Computed values

NiPdCuGa [I-4m2]
functional: DFT (r2SCAN)
width of the energy range where the principal components of Re ε differ in sign: 0.00 eV
average interband dielectric loss factor ε″ over the 800–2500 nm band: 18

Sn4Cu4Ca3 [No. 12]
functional: DFT (r2SCAN)
Ca 3d projected DOS at the Fermi level (states/eV per Ca atom): 0.39
Cu 3d projected DOS at the Fermi level (states/eV per Cu atom): 0.11
Sn 5s projected DOS at the Fermi level (states/eV per Sn atom): 0.030
Sn 5p projected DOS at the Fermi level (states/eV per Sn atom): 0.65